Relaxed structures from a DFT study of interstitial H near the interface of Si3N4 on the polar faces of Al0.25Ga0.75N

They can include metastable forms and reference structures, such as a clean host or a free molecule. Learned potentials proposed many of the starting structures, and made any amorphous part.

A periodic cell (Al20Ga55H22N146Si50, charge -1), relaxed in r2SCAN:
293
Lattice="11.4786 0 0 -0.4415 11.4701 0 -0.3003 -0.2072 23.7841" pbc="T T T"
H 7.23 10.349 0.026
N 10.179 1.21 0.476
N 0.015 6.651 0.535
N 9.192 4.415 0.67
N 6.192 5.079 0.685
N 6.935 2.038 0.831
N 3.803 2.652 0.799
N 0.765 3.529 0.842
N 3.029 5.899 0.815
N 2.103 8.938 0.849
N 10.546 9.699 0.827
N 4.295 11.065 0.773
N 8.307 7.409 0.922
N 1.608 0.426 0.95
N 5.219 7.987 0.951
N 7.439 10.439 1.01
Ga 8.702 2.521 1.244
Ga 10.131 7.876 1.332
Al 9.226 10.982 1.313
Ga 6.512 0.318 1.432
Ga 3.341 0.885 1.424
Al 0.398 1.705 1.357
Ga 10.971 4.871 1.392
Ga 7.861 5.601 1.422
Ga 1.762 7.088 1.359
Al 0.819 10.207 1.422
Ga 5.613 3.301 1.455
Ga 2.7 4.165 1.466
Al 4.717 6.128 1.485
Ga 6.95 8.631 1.539
Ga 3.9 9.305 1.494
H 4.437 4.516 2.051
N 9.219 10.944 3.235
N 0.353 1.763 3.277
N 8.797 2.517 3.261
N 10.953 4.856 3.31
N 10.097 7.852 3.297
N 0.851 10.088 3.334
N 6.525 0.202 3.385
N 3.486 0.968 3.382
N 2.552 4.073 3.433
N 7.815 5.556 3.359
N 4.81 6.364 3.435
N 1.727 7.124 3.376
N 3.887 9.337 3.428
N 5.711 3.286 3.453
N 6.942 8.621 3.456
Ga 1.683 0.46 3.914
Ga 10.098 1.248 3.94
Ga 9.19 4.295 3.943
Al 3.036 5.842 3.947
Ga 10.538 9.657 3.929
Ga 7.017 1.997 3.956
Ga 3.908 2.775 3.985
Ga 0.795 3.53 3.96
Al 6.072 5.06 3.982
Ga -0.038 6.616 3.986
Ga 8.321 7.346 3.968
Al 5.207 8.097 4.022
Al 2.131 8.866 3.995
Ga 7.449 10.433 3.966
Ga 4.336 11.157 4.031
N 1.691 0.467 5.896
N 10.097 1.23 5.9
N 6.999 1.949 5.936
N 3.889 2.756 5.941
N 0.766 3.548 5.929
N 9.248 4.305 5.904
N 6.107 5.053 5.877
N 2.989 5.853 5.874
N -0.036 6.564 5.946
N 8.332 7.364 5.914
N 5.189 8.147 5.91
N 2.159 8.86 5.904
N 10.532 9.657 5.886
N 7.421 10.457 5.927
N 4.365 11.138 5.993
Al 6.546 0.212 6.538
Ga 8.765 2.503 6.518
Ga 5.671 3.26 6.524
Ga 2.562 4.055 6.521
Al 10.977 4.807 6.521
Ga 7.872 5.562 6.497
Ga 4.772 6.331 6.514
Al 1.713 7.104 6.495
Ga 10.108 7.878 6.527
Ga 6.976 8.648 6.504
Al 3.888 9.376 6.526
Ga 0.828 10.153 6.546
Ga 9.207 10.921 6.541
Ga 3.451 0.972 6.561
Ga 0.383 1.743 6.556
N 6.534 0.213 8.446
N 10.989 4.795 8.422
N 7.827 5.557 8.438
N 1.721 7.102 8.387
N 3.917 9.334 8.42
N 3.419 1.004 8.532
N 0.417 1.702 8.535
N 8.761 2.506 8.465
N 5.63 3.285 8.494
N 2.608 4.01 8.49
N 4.825 6.32 8.482
N 10.104 7.915 8.475
N 6.945 8.627 8.454
N 0.844 10.196 8.526
N 9.21 10.917 8.498
Ga 9.198 4.315 9.03
Al 6.105 5.035 9.045
Ga -0.043 6.606 9.025
Ga 8.313 7.362 9.014
Al 5.22 8.094 9.027
Ga 10.088 1.237 9.111
Ga 6.979 2 9.087
Al 3.898 2.76 9.098
Ga 0.84 3.52 9.13
Ga 3.019 5.818 9.085
Ga 2.15 8.862 9.112
Ga 7.427 10.408 9.085
Ga 4.305 11.137 9.066
Al 1.717 0.457 9.17
Ga 10.558 9.695 9.187
N 6.128 5.003 10.942
N -0.019 6.643 10.95
N 8.343 7.382 10.925
N 5.209 8.089 10.917
N 3.902 2.766 11.002
N 9.193 4.314 10.955
N 2.963 5.844 11.036
N 7.431 10.41 11.048
N 4.26 11.05 11.009
N 1.688 0.456 11.1
N 10.068 1.295 11.058
N 7.039 1.98 11.064
N 0.816 3.496 11.135
N 2.178 8.808 11.082
N 10.558 9.756 11.211
Ga 10.965 4.868 11.524
Ga 6.465 0.167 11.586
Al 8.785 2.578 11.577
Ga 5.67 3.23 11.625
Ga 7.859 5.621 11.58
Ga 4.781 6.273 11.551
Ga 10.097 7.901 11.6
Ga 6.982 8.596 11.561
Al 3.927 9.269 11.606
Ga 3.478 0.971 11.709
Al 0.35 1.708 11.654
Al 1.668 7.072 11.673
Ga 2.602 4.059 11.777
Ga 9.13 11.025 11.756
Ga 0.943 10.118 11.868
H 0.224 1.508 13.231
H 3.742 1.131 13.291
N 6.092 0 13.417
N 8.94 2.942 13.384
N 5.004 6.108 13.45
N 6.977 8.279 13.448
N 10.79 5.2 13.451
N 8.071 5.769 13.498
N 1.391 7.149 13.545
N 9.99 7.816 13.494
N 4.056 8.691 13.555
N 5.574 3.14 13.721
N 2.951 4.273 13.651
N 9.019 -0.006 13.802
N 1.573 9.828 13.814
H 6.547 3.388 13.939
H -0.019 4.533 13.868
Si 9.145 4.564 13.932
Si 8.393 7.413 14.004
Si 5.487 7.616 14.04
H 4.258 9.625 13.951
Si -0.216 6.839 14.113
Si 4.554 4.653 14.205
H 0.441 2.643 14.283
Si 2.381 8.339 14.314
Si 5.593 1.336 14.438
H 9.318 10.969 14.354
Si 6.953 11.18 14.481
Si 8.834 1.718 14.563
N 0.549 3.383 14.991
N 7.253 1.381 15.137
Si 2.17 3.893 15.111
Si 0.891 10.598 15.107
N 1.519 0.8 15.37
N 10.666 10.641 15.53
N 9.201 4.316 15.599
N 3.366 2.73 15.696
N 8.463 7.854 15.71
N 4.651 0.453 15.762
N 10.092 1.831 15.764
N 5.686 7.649 15.751
N 6.584 10.17 15.781
N 4.706 4.83 15.936
N -0.384 6.79 15.864
Si 10.616 3.452 16.019
N 2.802 8.038 16.002
Si -0.106 0.801 16.135
Si 3.017 1.171 16.136
H 9.046 5.108 16.209
N 1.947 5.249 16.235
Si 7.033 8.583 16.293
Si 9.805 7.581 16.747
Si 4.367 7.92 16.744
N 1.282 10.016 16.746
Si 4.534 3.338 16.83
Si 5.264 10.856 16.774
H 6.422 2.061 16.915
Si 3.438 5.388 17.046
Si 0.499 5.746 17
Si -0.369 10.194 17.152
N 4.24 9.567 17.377
N 11.077 4.202 17.457
Si 2.504 9.156 17.451
N 5.691 2.357 17.567
H 6.814 6.047 17.676
N 2.586 1.347 17.781
N 10.297 8.911 17.79
N -0.149 0.31 17.858
N 9.401 6.428 17.934
N 4.051 6.693 17.944
N 6.85 0.113 18.022
N 3.485 3.996 18.04
N 7.081 8.762 18.003
H 2.035 0.609 18.192
N 0.607 6.739 18.435
H 8.748 2.127 18.494
Si 7.927 5.983 18.636
Si 7.367 10.354 18.734
Si 2.669 2.726 18.788
Si 10.061 3.877 18.895
Si 5.905 1.266 19
N 9.645 2.197 18.968
N 8.353 4.412 19.158
Si 10.569 6.503 19.221
N 2.104 8.839 19.183
Si 10.36 0.677 19.281
N 8.975 10.664 19.354
Si 10.106 9.289 19.495
Si 6.503 8.115 19.57
Si 4.278 6.26 19.669
N 4.97 -0.083 19.789
N 1.296 3.02 19.813
Si 1.607 7.257 19.793
N 10.926 4.967 19.92
N 3.823 2.287 19.957
N 5.43 4.88 19.983
N 2.566 5.848 20.12
N 7.502 6.851 20.09
N 4.894 7.911 20.114
N 6.406 2.455 20.213
N 9.898 7.762 20.163
N 6.639 9.744 20.17
Si 7.122 4.019 20.268
N 2.137 0.311 20.352
N -0.031 9.882 20.446
Si 1.716 10.055 20.431
Si 1.119 4.642 20.472
Si 3.773 0.727 20.636
Si 4.901 3.357 20.606
Si 4.777 9.724 20.654
Si 1.122 1.589 20.905
N 10.983 0.925 20.993
H -0.39 10.699 20.959
Si 8.697 7.36 21.32
N 0.704 7.36 21.403
H 0.161 8.223 21.36
N 3.134 9.864 21.522
Si 7.258 10.084 21.774
N 8.364 0.275 22.011
N 7.375 4.303 21.989
N 0.765 4.823 22.177
N 9.551 6.023 22.202
N 8.21 8.739 22.164
H 7.556 0.824 22.328
N 4.08 0.926 22.305
N 4.522 3.639 22.256
H 5.49 6.126 22.299
N 5.527 10.138 22.253
Si 9.802 1.257 22.386
N 1.67 2.29 22.378
N 10.117 3.029 22.367
Si -0.161 6.241 22.507
Si 8.969 4.394 22.677
Si 5.802 4.758 22.76
Si 4.047 10.818 22.811
Si 3.432 2.394 22.886
Si 0.387 3.345 22.911
H 1.882 8.704 23.613
H 10.204 9.468 23.587
H 7.947 7.359 23.695
H 4.934 7.795 23.712

A periodic cell (Al20Ga55H22N146Si50, charge -1), relaxed in r2SCAN:
293
Lattice="11.4786 0 0 -0.4415 11.4701 0 -0.3003 -0.2072 23.7841" pbc="T T T"
H 7.258 10.363 0.032
N 10.2 1.213 0.521
N 9.22 4.39 0.644
N 0.045 6.644 0.555
N 6.993 1.998 0.832
N 3.879 2.736 0.823
N 6 5.104 0.791
N 10.555 9.697 0.831
N 4.302 11.098 0.782
N 0.855 3.548 0.912
N 8.297 7.387 0.906
N 2.118 8.918 0.858
N 1.638 0.44 0.96
N 3.091 5.834 1.042
N 5.232 8.087 0.954
N 7.461 10.444 1.019
Ga 8.745 2.52 1.23
Ga 7.819 5.563 1.337
Ga 10.131 7.863 1.326
Al 9.241 10.987 1.326
Ga 6.526 0.3 1.438
Ga 3.37 0.926 1.425
Al 0.416 1.709 1.375
Ga 5.708 3.247 1.372
Ga 10.977 4.872 1.398
Ga 1.773 7.073 1.401
Al 0.832 10.21 1.417
Ga 2.638 4.104 1.512
Al 4.746 6.326 1.518
Ga 6.987 8.65 1.547
Ga 3.888 9.366 1.516
N 9.221 10.953 3.245
N 0.356 1.773 3.29
N 8.792 2.53 3.258
N 10.968 4.859 3.317
N 7.822 5.556 3.312
N 10.095 7.858 3.292
N 0.851 10.097 3.331
N 6.519 0.22 3.388
N 3.488 0.978 3.384
N 5.663 3.345 3.358
N 4.817 6.365 3.424
N 1.722 7.138 3.4
N 3.884 9.346 3.442
N 2.592 4.069 3.453
N 6.943 8.632 3.46
Ga 1.683 0.466 3.918
Ga 10.091 1.261 3.944
Ga 6.996 2.036 3.915
Ga 9.192 4.308 3.929
Al 3.035 5.853 3.937
Ga 10.537 9.663 3.93
Ga 3.918 2.769 4
Ga 0.807 3.536 3.971
Al 6.093 5.078 3.96
Ga -0.046 6.624 3.994
Ga 8.321 7.342 3.952
Al 5.21 8.11 4.031
Al 2.124 8.879 4.008
Ga 7.449 10.45 3.973
Ga 4.335 11.167 4.04
N 1.684 0.477 5.897
N 10.088 1.243 5.9
N 6.979 1.974 5.9
N 3.89 2.765 5.944
N 0.764 3.561 5.93
N 9.241 4.318 5.893
N 6.101 5.061 5.855
N 2.985 5.865 5.866
N -0.046 6.574 5.949
N 8.323 7.372 5.901
N 5.18 8.155 5.909
N 2.15 8.873 5.91
N 10.524 9.667 5.885
N 7.412 10.472 5.928
N 4.356 11.148 5.995
Al 6.537 0.232 6.529
Ga 8.75 2.518 6.504
Ga 5.666 3.277 6.529
Ga 2.56 4.068 6.521
Al 10.967 4.817 6.52
Ga 7.865 5.573 6.492
Ga 4.766 6.337 6.512
Al 1.705 7.114 6.495
Ga 10.096 7.888 6.527
Ga 6.969 8.658 6.501
Al 3.878 9.386 6.529
Ga 9.2 10.933 6.543
Ga 3.441 0.981 6.567
Ga 0.374 1.754 6.558
Ga 0.816 10.164 6.552
N 6.52 0.23 8.435
N 10.971 4.805 8.418
N 7.809 5.568 8.43
N 1.703 7.115 8.385
N 6.928 8.639 8.448
N 3.9 9.345 8.418
N 3.402 1.016 8.53
N 0.399 1.715 8.532
N 8.741 2.517 8.451
N 5.616 3.299 8.49
N 2.592 4.022 8.486
N 4.81 6.331 8.475
N 10.084 7.927 8.472
N 0.825 10.208 8.527
N 9.195 10.929 8.496
Ga 9.179 4.325 9.026
Al 6.088 5.047 9.045
Ga -0.062 6.619 9.024
Ga 8.295 7.373 9.014
Al 5.202 8.106 9.025
Ga 10.068 1.25 9.108
Ga 6.964 2.013 9.088
Al 3.881 2.773 9.098
Ga 0.822 3.532 9.13
Ga 3 5.832 9.084
Ga 2.131 8.875 9.117
Ga 7.41 10.421 9.081
Ga 4.291 11.15 9.062
Al 1.699 0.469 9.171
Ga 10.539 9.707 9.192
N 6.101 5.014 10.937
N -0.05 6.658 10.946
N 8.315 7.392 10.922
N 5.182 8.104 10.911
N 3.879 2.779 10.996
N 9.166 4.323 10.95
N 2.933 5.86 11.03
N 7.408 10.421 11.043
N 4.237 11.063 11
N 1.664 0.468 11.095
N 10.043 1.307 11.054
N 7.016 1.992 11.06
N 0.789 3.508 11.131
N 2.149 8.824 11.085
N 10.531 9.767 11.212
Ga 10.937 4.882 11.521
Ga 4.754 6.288 11.543
Ga 6.442 0.177 11.582
Al 0.326 1.718 11.65
Al 8.761 2.59 11.579
Ga 5.646 3.242 11.629
Ga 7.83 5.632 11.579
Ga 10.066 7.914 11.608
Ga 6.954 8.607 11.563
Al 3.9 9.283 11.606
Ga 3.454 0.984 11.703
Al 1.635 7.086 11.676
Ga 2.577 4.073 11.77
Ga 9.104 11.037 11.76
Ga 0.911 10.134 11.878
H 0.202 1.497 13.225
H 3.712 1.137 13.282
N 6.064 0.001 13.407
N 8.915 2.951 13.388
N 10.75 5.218 13.442
N 4.97 6.126 13.434
N 6.936 8.286 13.446
N 8.03 5.773 13.493
N 1.337 7.172 13.542
N 9.94 7.831 13.501
N 4.007 8.712 13.548
N 2.919 4.294 13.635
N 5.542 3.149 13.712
N 8.992 0.001 13.8
N 1.507 9.854 13.824
H 6.512 3.394 13.941
H -0.054 4.552 13.856
Si 9.111 4.578 13.931
Si 8.345 7.417 14.013
Si 5.439 7.633 14.037
H 4.211 9.642 13.953
Si -0.266 6.854 14.121
H 0.418 2.644 14.249
Si 4.52 4.672 14.191
Si 2.324 8.366 14.311
Si 5.551 1.33 14.432
H 9.289 10.979 14.359
Si 6.921 11.173 14.477
Si 8.795 1.723 14.563
N 0.517 3.393 14.948
N 7.218 1.377 15.129
Si 2.138 3.904 15.095
Si 0.829 10.61 15.134
N 1.466 0.811 15.41
N 9.184 4.337 15.597
N 10.6 10.666 15.554
N 4.601 0.435 15.731
N 3.322 2.731 15.666
N 5.622 7.651 15.746
N 8.405 7.826 15.723
N 10.044 1.851 15.787
N 6.545 10.15 15.762
N 4.67 4.845 15.914
N -0.449 6.781 15.873
Si 10.601 3.467 15.981
N 2.729 8.07 15.984
Si 2.984 1.18 16.147
Si -0.153 0.819 16.164
H 9.004 5.104 16.231
N 1.919 5.266 16.214
Si 6.978 8.563 16.306
Si 4.293 7.93 16.731
Si 5.22 10.836 16.748
Si 4.501 3.348 16.786
Si 9.725 7.543 16.788
N 1.201 10.022 16.773
H 6.396 2.059 16.867
Si 3.409 5.397 17.042
Si 0.486 5.777 16.989
Si -0.452 10.201 17.173
N -0.37 4.163 17.432
N 4.179 9.575 17.354
N 5.63 2.326 17.488
Si 2.449 9.172 17.455
N 2.593 1.354 17.805
H 6.74 5.936 17.763
N 10.216 8.911 17.802
N -0.233 0.343 17.888
N 3.952 6.731 17.929
N 6.779 0.072 18
N 3.465 3.996 18.002
N 9.312 6.386 17.98
N 7.034 8.737 18.014
H 2.043 0.618 18.221
H 8.955 2.059 18.267
N 0.531 6.784 18.413
Si 7.834 5.839 18.74
Si 7.31 10.331 18.742
Si 2.764 2.725 18.831
Si 10.132 3.92 18.847
Si 5.769 1.225 18.931
N 9.49 2.162 19.142
N 8.436 4.286 19.06
Si 10.516 6.493 19.222
N 2.067 8.868 19.193
Si 10.343 0.623 19.37
N 8.937 10.641 19.397
Si 10.075 9.273 19.518
Si 6.482 8.069 19.595
Si 4.175 6.289 19.674
N 4.921 -0.172 19.784
Si 1.521 7.306 19.788
N 4.051 2.273 19.879
N 1.413 3.043 19.881
N 10.973 4.957 19.922
N 5.21 5.04 20.032
N 6.49 2.327 20.051
N 2.457 5.903 20.089
N 7.488 6.81 20.142
N 4.848 7.936 20.105
Si 7.964 3.094 20.209
N 9.888 7.749 20.189
N 6.638 9.711 20.194
N 2.174 0.349 20.394
N -0.04 9.909 20.433
Si 5.16 3.459 20.534
Si 1.179 4.683 20.49
Si 1.723 10.083 20.457
Si 3.829 0.755 20.644
Si 4.758 9.687 20.663
Si 1.167 1.623 20.949
N 11.01 0.942 21.015
H -0.407 10.691 20.987
Si 8.689 7.313 21.343
N 0.677 7.407 21.437
H 0.116 8.256 21.415
N 3.113 9.84 21.577
N 8.022 3.462 21.794
Si 7.274 10.055 21.787
N 8.421 0.246 22.055
N 4.646 3.582 22.224
N 0.864 4.87 22.215
N 9.583 5.973 22.213
N 8.214 8.7 22.196
N 4.151 0.925 22.316
H 6.638 5.492 22.271
N 5.532 10.107 22.273
H 7.622 0.813 22.366
Si 9.86 1.282 22.435
N 1.802 2.304 22.417
N 10.449 2.978 22.497
Si -0.142 6.245 22.515
Si 9.195 4.243 22.629
H 4.403 6.193 22.689
Si 5.344 5.057 22.809
Si 4.057 10.804 22.81
Si 3.544 2.412 22.875
Si 0.576 3.372 22.971
H 1.902 8.688 23.62
H 10.193 9.465 23.59
H 7.947 7.387 23.683
H 4.944 7.916 23.716

A periodic cell (Al20Ga55H22N146Si50, net moment 1 μB), relaxed in r2SCAN:
293
Lattice="11.4786 0 0 -0.4415 11.4701 0 -0.3003 -0.2072 23.7841" pbc="T T T"
H 7.273 10.367 0.036
N 10.209 1.209 0.525
N 9.219 4.391 0.643
N 0.048 6.647 0.559
N 6.998 2.002 0.819
N 3.883 2.747 0.816
N 6.008 5.115 0.802
N 10.562 9.7 0.836
N 4.309 11.104 0.785
N 0.85 3.548 0.907
N 8.303 7.393 0.911
N 2.124 8.922 0.863
N 1.646 0.444 0.954
N 3.097 5.836 1.042
N 5.238 8.091 0.961
N 7.469 10.447 1.023
Ga 8.748 2.522 1.243
Ga 10.137 7.869 1.339
Al 9.249 10.986 1.339
Ga 6.536 0.305 1.446
Ga 3.374 0.931 1.433
Al 0.423 1.708 1.385
Ga 5.714 3.24 1.388
Ga 10.977 4.874 1.406
Ga 7.835 5.573 1.355
Ga 1.778 7.077 1.41
Al 0.84 10.215 1.425
Ga 2.634 4.109 1.517
Al 4.743 6.34 1.545
Ga 3.893 9.372 1.526
Ga 6.993 8.655 1.558
N 0.363 1.775 3.294
N 8.797 2.533 3.261
N 10.973 4.862 3.321
N 7.827 5.561 3.319
N 10.102 7.862 3.299
N 0.859 10.103 3.336
N 9.228 10.956 3.252
N 6.527 0.226 3.392
N 3.495 0.984 3.386
N 5.67 3.35 3.361
N 4.821 6.37 3.437
N 1.729 7.141 3.404
N 3.891 9.351 3.448
N 2.595 4.073 3.455
N 6.949 8.637 3.467
Ga 1.69 0.47 3.931
Ga 7.003 2.04 3.93
Ga 9.199 4.311 3.94
Ga 10.546 9.667 3.94
Ga 10.099 1.264 3.952
Ga 3.922 2.774 4.009
Ga 0.812 3.539 3.981
Al 6.099 5.083 3.973
Al 3.038 5.856 3.952
Ga -0.039 6.627 4.003
Ga 8.328 7.349 3.963
Al 5.217 8.117 4.043
Al 2.131 8.884 4.017
Ga 7.457 10.455 3.983
Ga 4.342 11.174 4.049
N 1.692 0.482 5.905
N 10.096 1.248 5.906
N 6.986 1.979 5.907
N 3.898 2.77 5.95
N 0.772 3.565 5.936
N 9.248 4.322 5.899
N 6.109 5.065 5.863
N 2.991 5.868 5.875
N 8.33 7.376 5.908
N 5.188 8.159 5.918
N 2.157 8.877 5.917
N 10.532 9.672 5.892
N 7.42 10.477 5.935
N -0.038 6.578 5.955
N 4.364 11.154 6
Al 6.544 0.236 6.537
Ga 8.758 2.522 6.513
Ga 5.673 3.281 6.539
Ga 2.567 4.072 6.532
Al 10.975 4.821 6.528
Ga 7.873 5.577 6.5
Ga 4.773 6.341 6.521
Al 1.712 7.119 6.504
Ga 10.104 7.893 6.534
Ga 6.977 8.663 6.51
Al 3.886 9.391 6.538
Ga 9.208 10.938 6.55
Ga 3.45 0.986 6.576
Ga 0.382 1.759 6.567
Ga 0.825 10.169 6.561
N 6.529 0.235 8.443
N 10.981 4.809 8.426
N 7.819 5.572 8.437
N 1.713 7.119 8.393
N 3.909 9.351 8.426
N 3.412 1.022 8.538
N 0.409 1.719 8.541
N 8.75 2.521 8.459
N 5.624 3.303 8.499
N 2.602 4.026 8.495
N 4.818 6.335 8.483
N 10.094 7.932 8.477
N 6.938 8.643 8.454
N 0.835 10.214 8.535
N 9.204 10.935 8.502
Ga 9.188 4.329 9.032
Ga -0.053 6.624 9.029
Ga 8.305 7.378 9.019
Al 5.212 8.111 9.03
Ga 10.078 1.255 9.114
Ga 6.974 2.017 9.095
Al 3.89 2.777 9.107
Ga 0.831 3.536 9.137
Al 6.098 5.052 9.05
Ga 3.008 5.836 9.091
Ga 2.14 8.88 9.122
Ga 7.42 10.425 9.085
Ga 4.3 11.155 9.068
Al 1.709 0.475 9.18
Ga 10.548 9.711 9.195
N 6.112 5.018 10.943
N 8.327 7.397 10.928
N 5.193 8.108 10.917
N 3.89 2.784 11.008
N 9.176 4.326 10.957
N 2.943 5.862 11.04
N -0.039 6.663 10.951
N 7.42 10.424 11.046
N 4.247 11.069 11.008
N 1.679 0.477 11.109
N 10.056 1.312 11.062
N 7.027 1.995 11.069
N 0.801 3.514 11.141
N 2.158 8.829 11.091
N 10.543 9.772 11.216
Ga 10.947 4.887 11.521
Ga 4.764 6.292 11.543
Ga 6.455 0.178 11.583
Al 8.772 2.593 11.583
Ga 5.659 3.247 11.629
Ga 7.842 5.636 11.579
Ga 10.078 7.92 11.61
Ga 6.966 8.612 11.563
Al 3.909 9.288 11.605
Ga 3.471 0.99 11.709
Al 0.338 1.725 11.659
Al 1.645 7.091 11.677
Ga 2.587 4.078 11.778
Ga 9.117 11.04 11.758
Ga 0.921 10.141 11.877
H 0.215 1.512 13.238
H 3.766 1.157 13.298
N 6.077 -0.008 13.41
N 8.924 2.955 13.395
N 10.76 5.223 13.445
N 4.978 6.128 13.438
N 6.947 8.293 13.449
N 8.039 5.778 13.496
N 1.351 7.174 13.547
N 9.953 7.836 13.505
N 4.016 8.715 13.551
N 5.555 3.151 13.725
N 2.938 4.282 13.656
N 9.004 0.005 13.806
N 1.519 9.865 13.83
H -0.042 4.559 13.854
Si 9.119 4.582 13.931
H 4.225 9.647 13.948
H 6.527 3.391 13.952
Si 8.357 7.421 14.009
Si 5.45 7.637 14.031
Si -0.255 6.857 14.119
H 0.432 2.662 14.248
Si 4.541 4.672 14.192
Si 2.332 8.377 14.305
Si 5.56 1.326 14.418
H 9.303 10.983 14.361
Si 6.936 11.172 14.478
Si 8.804 1.725 14.566
N 0.531 3.402 14.959
N 7.225 1.376 15.132
Si 2.15 3.908 15.111
Si 0.846 10.625 15.137
N 1.486 0.828 15.422
N 9.194 4.346 15.599
N 10.617 10.681 15.559
N 4.61 0.451 15.74
N 3.33 2.765 15.738
N 5.63 7.655 15.744
N 8.418 7.829 15.723
N 10.052 1.859 15.794
N 6.556 10.151 15.767
N 4.705 4.855 15.923
N -0.428 6.783 15.877
Si 10.607 3.475 15.98
N 2.733 8.079 15.985
Si -0.142 0.832 16.169
Si 2.998 1.194 16.165
H 9.02 5.12 16.226
N 1.942 5.251 16.257
Si 6.99 8.562 16.301
Si 4.301 7.96 16.711
Si 5.232 10.842 16.742
Si 4.561 3.361 16.8
Si 9.741 7.55 16.78
N 1.215 10.041 16.782
H 6.421 2.039 16.863
Si 3.446 5.416 17.03
Si 0.493 5.78 17
Si -0.441 10.211 17.176
N -0.359 4.166 17.434
N 4.188 9.587 17.359
N 5.671 2.322 17.499
Si 2.454 9.182 17.456
H 6.75 5.935 17.731
N 2.6 1.381 17.821
N 10.228 8.915 17.8
N -0.227 0.35 17.898
N 3.958 6.758 17.914
N 6.801 0.063 18.002
N 9.321 6.391 17.97
N 7.041 8.724 18.015
N 3.568 4.041 18.073
H 2.035 0.658 18.24
H 8.958 2.054 18.279
N 0.528 6.786 18.426
Si 7.848 5.833 18.704
Si 7.32 10.316 18.743
Si 2.78 2.741 18.849
Si 10.134 3.919 18.837
Si 5.801 1.202 18.928
N 8.433 4.275 19.024
N 9.489 2.16 19.156
Si 10.509 6.493 19.224
N 2.074 8.869 19.196
Si 10.346 0.619 19.377
N 8.938 10.636 19.404
Si 10.075 9.27 19.514
Si 4.113 6.351 19.63
Si 6.487 8.055 19.587
N 4.933 -0.168 19.78
N 5.15 4.974 19.839
Si 1.498 7.322 19.799
N 4.048 2.269 19.899
N 1.421 3.058 19.88
N 10.96 4.956 19.923
N 6.504 2.315 20.06
N 2.452 5.923 20.096
N 7.465 6.765 20.133
N 4.853 7.914 20.118
Si 7.982 3.1 20.201
N 9.862 7.748 20.183
N 6.634 9.695 20.193
N 2.175 0.35 20.389
N -0.038 9.901 20.433
Si 1.16 4.687 20.496
Si 1.722 10.085 20.455
Si 3.83 0.739 20.648
Si 5.176 3.393 20.558
Si 4.766 9.695 20.669
Si 1.167 1.622 20.946
N 11.018 0.934 21.02
H -0.408 10.677 20.993
Si 8.678 7.296 21.344
N 0.661 7.41 21.438
H 0.102 8.261 21.422
N 3.122 9.857 21.568
N 7.983 3.54 21.768
Si 7.273 10.048 21.789
N 8.429 0.239 22.058
H 6.487 5.487 22.144
N 4.626 3.608 22.206
N 0.851 4.871 22.215
N 9.579 5.977 22.218
N 8.19 8.678 22.191
N 4.157 0.936 22.315
N 5.534 10.115 22.271
H 7.637 0.793 22.409
N 1.792 2.307 22.413
Si 9.875 1.26 22.452
N 10.424 2.972 22.486
Si -0.15 6.249 22.529
Si 9.18 4.249 22.631
H 4.319 6.172 22.728
Si 4.064 10.813 22.82
Si 3.526 2.412 22.874
Si 5.288 5.06 22.875
Si 0.556 3.37 22.97
H 1.907 8.691 23.626
H 10.208 9.47 23.596
H 7.955 7.398 23.689
H 4.947 7.921 23.724
